[HSE06 (partly with r2SCAN force constants) + T-matrix and Boltzmann transport] monoclinic zirconium dioxide (P2_1/c), Sn atom occupying a Zr lattice site (Sn_Zr), q = 0, Nd = 1×10²⁰ cm⁻³, lattice parameters ordered a < b < c (remark: the same calculation in r2SCAN missed its lab check; the host's anharmonic force constants fit less well than usual): lattice thermal conductivity at 300 K (along b) = 10.5 W/(m K)
[harmonic transition-state theory on RPBE//rev-vdW-DF2] the reaction SiH3Cl* → SiH3* + Cl* on Co/Si-terminated CoSi(100) precovered with 8.5 Cl per nm², 1.17 nm² cell (remark: the surface itself rearranges; the layer rearranges into a higher form than its reference, and a lower one may exist; the saddle has no imaginary mode on a rigid slab): log10 of the backward rate constant in s⁻¹ (300 °C, per site at unit coverages) = -5.3
[r²SCAN] amorphous indium gallium zinc oxide with an atomic ratio of In:Ga:Zn = 1:1:4, O atom (bonded to 1 Ga and 2 Zn; 2.98 Å from the defect) at an O vacancy (charge 0; the missing O was bonded to 1 In and 2 Zn; nearest metals Zn at 1.6 Å, Zn at 1.7 Å, In at 1.8 Å, Zn at 2.8 Å and In at 3.0 Å) (remark: such values missed their lab check; a learned potential made the glass): quadrupole coupling C_Q of ¹⁷O = 4.38 MHz, field-gradient asymmetry η = 0.54
[r²SCAN] amorphous indium gallium zinc oxide with an atomic ratio of In:Ga:Zn = 2:3:1, O atom (bonded to 1 In and 2 Ga at 1.85 to 2.22 Å), defect-free, melt-quenched sample 8 (remark: such values missed their lab check; a learned potential made the glass): quadrupole coupling C_Q of ¹⁷O = 4.53 MHz, field-gradient asymmetry η = 0.56
[ωB97X-D3(BJ)] gas-phase ligand-exchange reaction GaHF2 + BH3 → GaH2F + BH2F: Ga-H distance (new bond in the first product) = 1.55 Å, Ga-H Mayer bond order (new bond in the first product) = 0.96, Hirshfeld charge on the Ga in the first product = 0.54 e, B-F distance (new bond in the second product) = 1.32 Å, B-F Mayer bond order (new bond in the second product) = 1.21, Hirshfeld charge on the B in the second product = 0.26 e
[r²SCAN] monoclinic hafnia, H–Sr complex (H_i–Sr_Hf), charge -1, atom: Sr with 7 O at 2.27 to 2.46 Å and 1 H at 2.76 Å, part of the defect: Bader charge of Sr (ground state) = 1.58 e
[r2SCAN+rVV10] hydroxylated α-Al2O3(0001) slab carrying 15.3 bridging OH groups per square nanometre, reaction O-H* + (O)2Si(OEt)2* → (O)3Si(OEt)* + EtOH (later ligand exchange; following O-H* + Si(OEt)4 → O-Si(OEt)3* + EtOH and then O-H* + O-Si(OEt)3* → (O)2Si(OEt)2* + EtOH; the grafted Si is bonded to two O of the surface), lateral cell size 1.37 nm²: length of the new Si-O bond in the product = 1.62 Å
[PBEsol] Cu (copper) (Fm-3m), ordered alloy with Ga on 1 of 16 Cu sites, neutral Cu15Ga cell of space group Im-3m, uniaxial tension along [110], other stress components relaxed: true tensile stress (at 8.8% tensile strain) = 4.94 GPa, true tensile stress (at 10% tensile strain) = 4.46 GPa
[r2SCAN molecular dynamics] hydroxylated MgO(111), with 13.1 bridging OH per nm², recoil ejection of Mg from the surface, 22.13 eV primary knock-on atom Mg, 2.02 Å deeper than the outermost atom, 6 Mg–O bonds to the slab, directed along the normal toward vacuum, 0.91 nm² cell, 0 K, one simulation: magnetic moment within the Mg's atomic spheres (at 33.73 fs) = 0.15 μB, magnetic moment within the Mg's atomic spheres (at 40.17 fs) = 0.17 μB, magnetic moment within the Mg's atomic spheres (at 48.38 fs) = 0.12 μB, magnetic moment within the Mg's atomic spheres (at 55.83 fs) = 0.11 μB, magnetic moment within the Mg's atomic spheres (at 66.33 fs) = 0.09 μB, magnetic moment within the Mg's atomic spheres (at 75.33 fs) = 0.06 μB
[HISS] interstitial H in amorphous In-Si-O with an In/Si atomic ratio of 14/1, number of atoms: 152, sample index: 3, Fermi level: CBM, reference: ½H2 (remark: a learned potential made the glass; not checked against measurements; includes a lasting rearrangement of the glass): formation energy at the most stable site (charge -1, as a hydroxyl beside two trapped electrons) = 0.01 eV
[r2SCAN+rVV10] SF6 adsorbed on fluorinated anatase TiO2(101), with 5.2 terminal F and 5.2 bridging F per nm², coverage 0.86 per nm², intact: deformation energy of the surface = 0.00 eV, deformation energy of the adsorbate = 0.00 eV, interaction energy of the deformed adsorbate and surface = -0.26 eV, nonlocal dispersion term of the adsorption energy = -0.20 eV
[r²SCAN] In_Hf defect near the interface between amorphous HfO2 and the amorphous In3GaZn2O8 beneath it, 7-coordinated site (all O) in amorphous HfO2, 2.1 Å away from interface 2 (remark: one site in one model; the glass itself may hold the carrier; involves a charge at which the stack's own anions bond to each other; the same calculation in HSE06 missed its lab check): transition level above valence band of amorphous In3GaZn2O8 (+1/-1) = 0.30 eV
[B3LYP-D4/C-PCM with no outer waters] [La(C10H12N2O8)(H2O)3]⁻ in aqueous solution, roughly capped square antiprismatic, singlet, ligand bound by 2 amine N and 4 carboxyl O; ligand, in any protonation state: ethylenediaminetetraacetate: shortest bond length from La to the ligand's carboxyl O = 2.476 Å, longest bond length from La to the ligand's carboxyl O = 2.612 Å, bond length from La to the ligand's amine N = 2.840 Å, shortest bond length from La to water = 2.738 Å, longest bond length from La to water = 2.877 Å
[harmonic transition-state theory on optB88-vdW//rev-vdW-DF2] Co(tmeda)Cl2(ads) + Si(ads) → Co(tmeda)Cl(ads) + SiCl(ads) on Co(0001), tmeda: tetramethylethylenediamine (remark: the same calculation in rev-vdW-DF2 missed its lab check on barriers; a pose with a barely broken bond is lower; close to its periodic image, so may depend on the cell's size; only an estimate, as no saddle converged; further bonds break past the saddle): log10 of the backward rate constant in s⁻¹ (300 °C, per site at unit coverages) = 9.1
[rev-vdW-DF2] CHC(O)CHCO* on Rh(100): net Bader charge on the adsorbate = -0.98 e, work function change on adsorption (one adsorbate per 1.16 nm²) = -0.16 eV, highest harmonic wavenumber of the adsorbate = 3071 cm-1
[B3LYP-D4/C-PCM] transition state in the aqueous oxidation of the Ge-H bond of GeH2(GeH3)-H (a cluster model of germanium) by H2SO5, 3 further explicit waters, etchant at 1 mol/L, its parts already together, one-step oxidation; at this point: Ge-O forms, H-O forms, Ge-H breaks, O-O breaks and H transfer: Ge-H distance (bond to the leaving group) = 1.630 Å, magnitude of the imaginary frequency = 784 cm-1, Ge-O distance (forming bond) = 3.019 Å, angle between the forming bond and the bond to the leaving group = 9 degrees